compound & space group & case & method & result \\
\hline
cubic Mg$_2$Si & - & (001) in-plane biaxial strain of +1% & r2SCAN & min. optical phonon freq. at Γ (imag. as negative) 256.7 1/cm \\
InN & - & [1$\bar{1}$00]–[0001] shear strain: +1.5% & PET-OMAD-S (machine-learned potential) & energy relative to the unstrained structure 0.495 meV/atom; shearing stress (τ) 0.667 GPa \\
VGe & P2$_1$3, no. 198 & same cell size and shape as RuGe & HSE06 & calculated E$_g$ 0.00 eV \\
MgNi$_2$Al & P4/mmm, no. 123 & +2.25% [110] uniaxial strain & r2SCAN+rVV10 & cell volume per atom 12.8 Å³ per atom \\
LiZn$_2$GaS$_4$ & I$\bar{4}$2m, no. 121 & 10 GPa & HSE06 & calculated lowest direct band-gap energy E$_{dir}$ 4.211 eV \\
Pd5Pb & R32 & - & SCAN+rVV10 & cell volume per atom 15.9 Å³ per atom \\
Ca$_2$LaNbO$_6$ & I4/m, no. 87 & - & HSE06 & calculated E$_g$ 4.53 eV \\
ScNiAs & F$\bar{4}$3m, no. 216 & - & r2SCAN & E$_{form}$ -1.10 eV atom⁻¹ \\
CdHg$_4$S$_5$ & Imm2, no. 44 & - & PET-OMat-S (machine-learned potential) & E$_{form}$ -0.23 eV atom⁻¹ \\
Sc2Rh3In2 & R-3m & - & PBEsol & density of states within about 0.2 eV of the Fermi energy 0.496 states/eV per atom; Voigt–Reuss–Hill shear modulus 44.92 GPa; modulus of elasticity (Hill average) 120.8 GPa; c$_{11}$ 196.9 GPa; c$_{12}$ 100.1 GPa; c$_{13}$ 89.48 GPa \\
ZrAuAl & P6$_3$/mmc, no. 194 & - & LDA & density of states within about 0.2 eV of the Fermi energy 0.805 states/eV per atom \\
SnSi$_4$C & Imm2, no. 44 & 12 GPa & PBEsol & density of states within about 0.2 eV of the Fermi energy 0.221 states/eV per atom \\